rev-vdW-DF2//r2SCAN+rVV10 run on amorphous SiO2 with 4.1 OH/nm², reaction O-H* + Ru(tmm)(CO)3 → O-Ru(CO)3(tmm·H)* (Ru(tmm)(CO)3 = tricarbonyl(trimethylenemethane)ruthenium) at a full inhibitor layer of (dimethylamino)trimethylsilane (bound by SiMe3(NMe2) + H* → SiC3H9* + C2H7N; 2.8 per nm²), less one molecule per cell,, 1.45 nm² supercell (remark: not checked against measurements; one patch of a glass that a learned potential made; the slab has a lower form) finished: TS energy relative to separated reactants = 1.16 eV, activation energy from the adsorbed state = 1.68 eV, change in transition-state energy on inhibition, inhibited minus uninhibited, most favourable site on each surface = 0.92 eV, ΔEr for forming the adsorbed products from the non-interacting reactants = 0.03 eV